Formula; Symmetry; System; Theory; Remark; Result; measured
ordered Ta0.5Nb1.5C; No. 31; (100) face, film thickness 4.6 Å; PET-MAD-S 1.6 (machine-learned potential); -; surface energy 3.3 J/m2; -
AlGaIn2As4; No. 121; gallium-site lead (PbGa), site fraction 1/5; LDA; doubtful: it includes the strain energy of another functional's geometry; substitution energy 1.3 eV; -
AlCu5Co2; No. 25; -; PBEsol; -; volume 11 Å³/atom; -
Sr6RhSb2; P-62m; -; PBEsol; -; formation energy -0.6 eV/atom; -
Sn2InMg9; No. 123; -; r2SCAN; doubtful; density of states within about 0.4 eV of the Fermi level 0.328 states/eV per atom; -
TiBr2; No. 12; neutral interstitial titanium (Ti_i), 36-atom simulation cell; LDA; doubtful: the moment doesn't fit the electron count, so bands are partly filled on this k-mesh; "net spin moment of the cell 2.334 μB; largest spin moment on one atom 1.707 μB"; -
GaW2Si3; No. 99; neutral gallium vacancy (VGa), 24-atom simulation cell; PBEsol; -; density of states within about 0.4 eV of the Fermi level 0.481 states/eV per atom; -
Y2Co2Ga; Cmmm; (100) surface, 3.7 Å film; HSE06; doubtful; work function 3.0 eV; -
CrNb2; No. 139; -; r2SCAN; -; density of states within about 0.4 eV of the Fermi level 1.063 states/eV per atom; -
AuLiP2; No. 12; -; r²SCAN+SOC; -; mean electron effective mass 0.20 m_e; -
GaAlBi2; R3m; (11-20) surface, 9.0 Å film; HSE06; -; electron affinity 3.6 eV; -
Cr3NAs; No. 140; -; LDA; -; net magnetic moment 0.0 μB/atom; -
B1 LaTe; -; -; TM; -; density of states within about 0.4 eV of the Fermi level 0.620 states/eV per atom; -
SnPtY; No. 189; -; PBEsol; -; "elastic constant C33 162.4 GPa; elastic constant C44 69.14 GPa; Poisson's ratio (Hill average) 0.289; longitudinal speed of sound in a polycrystal 4.365 km/s; transverse speed of sound in a polycrystal 2.377 km/s; elastic Debye temperature 285.6 K"; -
CuRh2Sr3; No. 167; neutral interstitial copper (Cu_i), 24-atom simulation cell, with respect to the elemental phases; PBEsol; -; formation energy 0.4 eV; -
Pd9Ca3B2Ge; No. 164; boron-site gallium (GaB), site fraction 1/4; r2SCAN; -; "lattice constant a 5.764 Å; lattice constant c 9.291 Å; mean distance from the doped site to its 6 nearest neighbours 2.504 Å; change in volume per atom 4.793 %"; -
Ir2LaGe; No. 141; germanium-site silicon (SiGe), Si doping level: 25%; optB88-vdW; -; density of states within about 0.4 eV of the Fermi level 0.405 states/eV per atom; -
RhCuSiS4; No. 74; neutral interstitial silicon (Si_i), 56-atom simulation cell; HISS; -; theoretical widest gap near the Fermi level 1.025 eV; -
Cu2La2O5; No. 55; -; AM05; -; density of states within about 0.4 eV of the Fermi level 0.251 states/eV per atom; -
Au2Ni; No. 139; -; r2SCAN; -; "lattice constant a 2.878 Å; lattice constant c 10.96 Å"; -
InZr2N; No. 63; -; r2SCAN; -; "lattice constant a 3.263 Å; lattice constant b 18.21 Å; lattice constant c 4.640 Å; density 7.498 g/cm³; mean distance to the nearest neighbour 2.406 Å; shortest distance between two atoms 2.245 Å"; InZr2N (hexagonal, P63/mmc): density 7.53 g/cm³ (X-ray density)
Cu2BeSiS4; No. 121; sulfur-site iodine (IS), site fraction 1/20; HSE06; -; "theoretical widest gap near the Fermi level 1.204 eV; theoretical gap between filled and empty levels 1.204 eV; net spin moment of the cell 1 μB; largest spin moment on one atom 0.253 μB"; -
SnFr2I4; -; (100)-oriented film, ~12 Å thick, indexed on the ordered crystal's axes, outermost I replaced by Cl; SCAN+rVV10; -; ionization energy 4.8 eV; -
Ag2SiSe3; No. 36; -; PBEsol; -; "transverse speed of sound in a polycrystal 1.627 km/s; elastic Debye temperature 189.7 K"; -